When a Zn atom (bonded to 5 O; 3.92 Å from the defect) at interstitial H (charge -1; as H on metal; nearest metals Zn at 1.6 Å, In at 1.9 Å, Zn at 2.1 Å, Zn at 2.6 Å and Zn at 3.2 Å) in amorphous In-Zn mixed oxide with a molar In-to-Zn ratio of 1:2 is calculated with r2SCAN (remark: such values missed their lab check; a learned potential made the glass; usually not the lowest form at this charge), the electric quadrupole interaction constant C_Q(⁶⁷Zn) is -11.7 MHz and the quadrupolar asymmetry parameter ηQ is 0.48.

We ran r2SCAN on a Zn atom (bonded to 5 O; to 4 O without the defect; 3.86 Å from the defect) at interstitial H (charge -1; as H on metal; nearest metals Zn at 1.7 Å, In at 1.9 Å, In at 2.8 Å, Zn at 2.8 Å and Zn at 2.9 Å) in amorphous In-Zn mixed oxide with a molar In-to-Zn ratio of 1:5 (remark: such values missed their lab check; a learned potential made the glass; usually not the lowest form at this charge) and found that its electric quadrupole interaction constant C_Q(⁶⁷Zn) is -10.9 MHz and its quadrupolar asymmetry parameter ηQ is 0.80.

We ran r2SCAN on a Zn atom (bonded to 4 O; 2.57 Å from the defect) at an O vacancy (charge +2; the missing O was bonded to 1 Ga and 3 Zn; nearest metals Ga at 2.0 Å, Zn at 2.1 Å, Zn at 2.6 Å, Zn at 2.7 Å and Ga at 3.2 Å) in amorphous Ga-Zn mixed oxide with a molar Ga-to-Zn ratio of 1:5 (remark: such values missed their lab check; a learned potential made the glass) and found that its electric quadrupole interaction constant C_Q(⁶⁷Zn) is 27.7 MHz and its quadrupolar asymmetry parameter ηQ is 0.70.

When a Zn atom (bonded to 4 O; 3.03 Å from the defect) at interstitial H (charge -1; as a hydroxyl; nearest metals Ga at 2.3 Å, Zn at 2.4 Å, Zn at 2.6 Å, Zn at 2.7 Å and Zn at 3.0 Å) in amorphous Ga-Zn mixed oxide with a molar Ga-to-Zn ratio of 1:2 is calculated with LAK on r2SCAN geometries (remark: such values missed their lab check; a learned potential made the glass; metals trap two of the electrons, and in HSE06 such forms are almost never as stable as charge +1; includes a lasting rearrangement of the glass), the electric quadrupole interaction constant C_Q(⁶⁷Zn) is -16.1 MHz.